Simulation summary

DFT (PBEsol) predicts that a neutral Ga vacancy (V_Ga) (next to 2 Ga, 2 Hf and 5 Zr) in monoclinic ordered Hf0.5Zr0.5Ga [C2, No. 5] (supercell size: 32 atoms, reference: pure elements) has a formation energy E_f of 3.10 eV.

r2SCAN meta-GGA gives a neutral P vacancy (V_P) (site 2 of 4) in trigonal ordered Hf0.25Zr0.75P [P3m1, No. 156] (supercell of 32 atoms) an average outward movement of the atoms coordinating the defect site of 0.081 Å and a maximum host-atom displacement of 0.091 Å.

HSE06 hybrid DFT predicts that the (010) surface of Pb4O2SBr2 [C2/m] (6.1 Å film) has an ionization potential (IP) of 5.47 eV.

PBEsol+SOC predicts that the (001) surface of UGeO4 [I41/a] (8.2 Å film) has a magnetization M of 0.27 μB per atom.

r2SCAN meta-GGA predicts that monoclinic tungsten titanium molybdenum carbide WTi3Mo2C6 [C2/m, No. 12] has a density of states within about 0.4 eV of the Fermi energy of 0.315 states/eV per atom.

HSE06 hybrid DFT gives Ta on the Zr site (Ta_Zr) in rhombohedral Zr-V-Cr compound Zr2V3Cr [R-3m, No. 166] (1 in every 8 substituted) a density of states within about 0.4 eV of the Fermi energy of 0.774 states/eV per atom.

HSE06 hybrid DFT predicts that Rh substituting for Al (6-fold site) in theta-Al2O3 [C2/m] (1 in 24) has a substitutional energy of 5.76 eV.

r2SCAN+SOC gives hexagonal Y-Pt-Ga-Sn compound Y3PtGa3Sn2 [P-62m, No. 189] a ΔHf of -0.81 eV per atom.